Calculated properties

Q: What does DFT (PBEsol) give for wurtzite-type Zn0.67Mg0.33O containing 2.08 at.% substitutional selenium on an anion basis (stress-free, one quasi-random Zn32Mg16O47Se cell) (remark: not checked against measurements)?
A: The static permittivity perpendicular to c (at fixed strain) is 8.18 and the static permittivity along c (at fixed strain) is 9.31.

Q: What does DFT (PBEsol) give for hafnium-doped wurtzite AlN (6.25% of the cation sites) with 2.08% compensating cation vacancies ((0001) film at +3% biaxial strain, one quasi-random Al44Hf3N48 cell) (remark: not checked against measurements)?
A: The static permittivity perpendicular to c (at fixed strain) is 9.28 and the static permittivity along c (at fixed strain) is 12.05.

Q: What does r²SCAN+rVV10 give for wurtzite AlN with In on 8.33% of the cation sites (stress-free, one quasi-random Al44In4N48 cell)?
A: The static permittivity perpendicular to c (at fixed strain) is 8.07 and the static permittivity along c (at fixed strain) is 9.46.

Q: What does hybrid DFT (HSE06) give for wurtzite AlN with Zn on 6.25% of the cation sites and W on 2.08% of the cation sites (stress-free, one quasi-random Al44Zn3WN48 cell)?
A: The static permittivity perpendicular to c (at fixed strain) is 8.19 and the static permittivity along c (at fixed strain) is 10.07.

Task: estimate the r²SCAN+rVV10 result for In/La co-substituted wurtzite AlN with cation-site fractions of 8.33% In and 8.33% La (stress-free, one quasi-random Al40In4La4N48 cell).
Answer: static permittivity perpendicular to c (at fixed strain) 9.84 and static permittivity along c (at fixed strain) 11.47

Q: What does DFT-LDA give for wurtzite Al0.83Sc0.17N with Lu on 8.33% of the cation sites (stress-free, one quasi-random Al36Sc8Lu4N48 cell)?
A: The static permittivity perpendicular to c (at fixed strain) is 9.36 and the static permittivity along c (at fixed strain) is 12.40.

Task: estimate the DFT (PBEsol) result for Zn/Ti co-substituted wurtzite AlN with cation-site fractions of 8.33% Zn and 8.33% Ti ((0001) film at 0% biaxial strain, one quasi-random Al40Zn4Ti4N48 cell) (remark: not checked against measurements).
Answer: static permittivity perpendicular to c (at fixed strain) 9.34 and static permittivity along c (at fixed strain) 12.30

Task: estimate the r²SCAN+rVV10 result for Mg/Ti co-substituted wurtzite GaN with cation-site fractions of 8.33% Mg and 8.33% Ti ((0001) film at -2% biaxial strain, one quasi-random Ga40Mg4Ti4N48 cell) (remark: not checked against measurements).
Answer: static permittivity perpendicular to c (at fixed strain) 9.74 and static permittivity along c (at fixed strain) 11.43

Task: estimate the DFT (r2SCAN) result for Mg/Ge co-substituted wurtzite GaN with cation-site fractions of 25% Mg and 25% Ge (stress-free, one quasi-random Ga24Mg12Ge12N48 cell) (remark: not checked against measurements).
Answer: static permittivity perpendicular to c (at fixed strain) 9.66 and static permittivity along c (at fixed strain) 10.59

Q: What does DFT (r2SCAN) give for wurtzite-structure GaN with 16.7% of its cation sites occupied by B ((0001) film at +1% biaxial strain, one quasi-random Ga40B8N48 cell) (remark: not checked against measurements; linear only in small fields)?
A: The static permittivity perpendicular to c (at fixed strain) is 10.70 and the static permittivity along c (at fixed strain) is 12.14.

Task: estimate the hybrid DFT (HSE06) result for Li/Ti co-substituted wurtzite GaN with cation-site fractions of 12.5% Li and 25% Ti (stress-free, one quasi-random Ga30Ti12Li6N48 cell) (remark: not checked against measurements).
Answer: static permittivity perpendicular to c (at fixed strain) 11.12 and static permittivity along c (at fixed strain) 16.33

Q: What does DFT (PBEsol) give for wurtzite-structure Ga0.75Sc0.25N with 2.08% of its cation sites occupied by Gd (stress-free, one quasi-random Ga35Sc12GdN48 cell) (remark: not checked against measurements)?
A: The static permittivity perpendicular to c (at fixed strain) is 11.16 and the static permittivity along c (at fixed strain) is 13.54.

Q: What does DFT (r2SCAN) give for wurtzite GaN with Y on 8.33% of the cation sites ((0001) film at 0% biaxial strain, one quasi-random Ga44Y4N48 cell) (remark: not checked against measurements)?
A: The static permittivity perpendicular to c (at fixed strain) is 10.19 and the static permittivity along c (at fixed strain) is 11.67.

Task: estimate the hybrid DFT (HSE06) result for wurtzite-structure GaN with 4.17% of its cation sites occupied by Sc (stress-free, one quasi-random Ga46Sc2N48 cell) (remark: not checked against measurements).
Answer: static permittivity perpendicular to c (at fixed strain) 9.41 and static permittivity along c (at fixed strain) 10.52

Q: What does DFT-LDA give for wurtzite-structure ZnO with 4.17% of its cation sites occupied by Mg (stress-free, one quasi-random Zn46Mg2O48 cell) (remark: not checked against measurements)?
A: The static permittivity perpendicular to c (at fixed strain) is 9.08 and the static permittivity along c (at fixed strain) is 9.84.

Task: estimate the DFT (PBEsol) result for Mg/Mo co-substituted wurtzite GaN with cation-site fractions of 6.25% Mg and 2.08% Mo (stress-free, one quasi-random Ga44Mg3MoN48 cell) (remark: not checked against measurements).
Answer: static permittivity perpendicular to c (at fixed strain) 10.79 and static permittivity along c (at fixed strain) 12.32

Q: What does DFT (PBEsol) give for wurtzite-structure GaN with 16.7% of its cation sites occupied by Gd ((0001) film at 0% biaxial strain, one quasi-random Ga40Gd8N48 cell) (remark: not checked against measurements)?
A: The static permittivity perpendicular to c (at fixed strain) is 11.42 and the static permittivity along c (at fixed strain) is 13.36.

Task: estimate the hybrid DFT (HSE06) result for wurtzite Al0.75Sc0.25N with C on 2.08% of the anion sites and O on 2.08% of the anion sites (stress-free, one quasi-random Al36Sc12CN46O cell).
Answer: static permittivity perpendicular to c (at fixed strain) 8.91 and static permittivity along c (at fixed strain) 12.72

Task: estimate the DFT-LDA result for silicon-doped wurtzite Al0.75Sc0.25N (6.25% of the cation sites) with 2.08% compensating cation vacancies ((0001) film at -2% biaxial strain, one quasi-random Al32Sc12Si3N48 cell) (remark: not checked against measurements).
Answer: static permittivity perpendicular to c (at fixed strain) 9.47 and static permittivity along c (at fixed strain) 12.03

Q: What does DFT (r2SCAN) give for wurtzite AlN with Li on 2.08% of the cation sites and Si on 4.17% of the cation sites (stress-free, one quasi-random Al45Si2LiN48 cell)?
A: The static permittivity perpendicular to c (at fixed strain) is 7.87 and the static permittivity along c (at fixed strain) is 9.32.

Task: estimate the DFT (r2SCAN) result for Ca/Zr co-substituted wurtzite Al0.75Sc0.25N with cation-site fractions of 4.17% Ca and 4.17% Zr (stress-free, one quasi-random Al32Sc12Zr2Ca2N48 cell).
Answer: static permittivity perpendicular to c (at fixed strain) 9.66 and static permittivity along c (at fixed strain) 13.08

Q: What does hybrid DFT (HSE06) give for Ca/Si co-substituted wurtzite AlN with cation-site fractions of 25% Ca and 25% Si (stress-free, one quasi-random Al24Ca12Si12N48 cell)?
A: The static permittivity perpendicular to c (at fixed strain) is 10.24 and the static permittivity along c (at fixed strain) is 12.39.

Q: What does DFT-LDA give for wurtzite AlN with Mg and Zr substituting for 12.5% and 12.5% of all cations, respectively, and confined to every second (0001) plane (stress-free, Al36Mg6Zr6N48 cell)?
A: The static permittivity perpendicular to c (at fixed strain) is 9.55 and the static permittivity along c (at fixed strain) is 11.46.

Q: What does hybrid DFT (HSE06) give for Li/Al co-substituted wurtzite ZnO with cation-site fractions of 4.17% Li and 4.17% Al (stress-free, one quasi-random Zn44Li2Al2O48 cell) (remark: not checked against measurements)?
A: The static permittivity perpendicular to c (at fixed strain) is 8.08 and the static permittivity along c (at fixed strain) is 9.03.